Calculated properties

At the HSE06 on r2SCAN geometries level, a Ga atom (bonded to 4 O; 3.79 Å from the defect) at an O vacancy holding one H (charge +1; as H on metal; the missing O was bonded to 3 Ga; nearest metals Ga at 1.6 Å, Ga at 2.7 Å, Ga at 3.2 Å, Ga at 3.4 Å and Zn at 3.4 Å) in amorphous Ga-Zn oxide (Ga:Zn = 2:1) (remark: such values missed their lab check; a learned potential made the glass; the sign means little, as η is near 1) shows a ⁷¹Ga C_Q of 13.4 MHz.
According to LAK on r2SCAN geometries, a Ga atom (bonded to 4 O; 3.59 Å from the defect) (the lower in coupling of 2 such) at an O vacancy holding one H (charge +1; as H on metal; the missing O was bonded to 3 Ga; nearest metals Ga at 1.9 Å, Ga at 2.1 Å, Ga at 2.4 Å, Ga at 3.4 Å and Ga at 3.6 Å) in amorphous indium-gallium oxide (1:5 In:Ga) (remark: such values missed their lab check; a learned potential made the glass; includes a lasting rearrangement of the glass; the sign means little, as η is near 1) has a ⁷¹Ga C_Q of 19.2 MHz.
According to HSE06 on r2SCAN geometries, a Ga atom (neighbours O at 1.83, 1.84, 1.84 and 1.87 Å; nearest metal Ga at 2.86 Å; 2.46 Å from the defect) at an O vacancy (charge +2; the missing O was bonded to 3 Ga; nearest metals Ga at 2.2 Å, Ga at 2.4 Å, Ga at 2.5 Å, Ga at 2.5 Å and Ga at 2.8 Å) in amorphous gallium-zinc oxide (5:1 Ga:Zn) (remark: such values missed their lab check; a learned potential made the glass; includes a lasting rearrangement of the glass) has a ⁷¹Ga C_Q of 11.0 MHz and an EFG tensor asymmetry of 0.31.
At the HSE06 on r2SCAN geometries level, a Ga atom (bonded to 6 O at 1.91 to 2.10 Å) in glassy Ga2O3 (pristine, quenched model 5) (remark: such values missed their lab check; a learned potential made the glass) shows a ⁷¹Ga C_Q of 8.9 MHz.
According to LAK on r2SCAN geometries, a Ga atom (bonded to 5 O; 2.41 Å from the defect) at an O vacancy (charge +2; the missing O was bonded to 2 In and 2 Ga; nearest metals In at 2.0 Å, Ga at 2.3 Å, Ga at 2.4 Å, In at 2.5 Å and In at 3.5 Å) in amorphous indium-gallium oxide (1:2 In:Ga) (remark: such values missed their lab check; a learned potential made the glass) has a ⁷¹Ga C_Q of 17.5 MHz.
At the HSE06 on r2SCAN geometries level, a Ga atom (bonded to 4 O; 3.34 Å from the defect) at interstitial H (charge +1; as a hydroxyl; nearest metals Ga at 2.3 Å, Ga at 2.5 Å, Ga at 2.5 Å, Ga at 2.9 Å and Zn at 3.0 Å) in amorphous In-Ga-Zn oxide (In:Ga:Zn = 2:3:1) (remark: such values missed their lab check; a learned potential made the glass; includes a lasting rearrangement of the glass) shows a ⁷¹Ga C_Q of 12.9 MHz.
At the HSE06 on r2SCAN geometries level, a Ga atom (bonded to 5 O; 3.38 Å from the defect) at an O vacancy (charge +2; the missing O was bonded to 3 In and 1 Zn; nearest metals In at 2.3 Å, In at 2.3 Å, Zn at 2.5 Å, In at 2.5 Å and Ga at 3.4 Å) in In-Ga-Zn oxide (amorphous, 3:2:1 metal atomic ratio) (remark: such values missed their lab check; a learned potential made the glass; includes a lasting rearrangement of the glass) shows a ⁷¹Ga C_Q of -13.1 MHz.